Simulation summary

## a Si dangling bond (backed by two Si and one O) near the interface of HfO2 on Si(001), 0.6 Å into the Si from interface 2, the lower (001) face of Si against HfO2, total charge +1, reaction: Si-H + H on an anion → bare Si + H2
HSE06 results
remark: one path at one site in one model; the reactants have a lower arrangement; this method missed its lab check
reactant-state energy measured from the separated neutral dangling bond, H2 in vacuum and a hole at the valence band maximum of silicon: -1.85 eV